V5O12 (space group C2)
functional: r²SCAN+U
density: 3.84 g/cm³
energy above competing phases: 47 meV/atom

Mg3Al14O24 (space group P-3m1)
functional: r2SCAN meta-GGA
density: 3.61 g/cm³
energy above competing phases: 38 meV/atom
cohesive energy: 6.26 eV/atom